Calculations on C16H12N4O22Rb2U in P-1, no. 2 with HSE06 yield a calculated direct gap E_g^dir of 4.11 eV, a calculated energy gap including spin-orbit interaction of 4.02 eV and a calculated minimum direct band gap with spin-orbit coupling of 4.03 eV. With HSE06, we obtain for C30H46 in P-1, no. 2 a calculated direct gap E_g^dir of 5.36 eV and a calculated energy gap including spin-orbit interaction of 5.27 eV. Calculations on SrRuB2O6 in R-3, no. 148 with HSE06 yield a calculated direct gap E_g^dir of 2.14 eV. Calculations on NiSrH4 in Cmcm, no. 63 with HSE06 yield a calculated direct gap E_g^dir of 1.48 eV.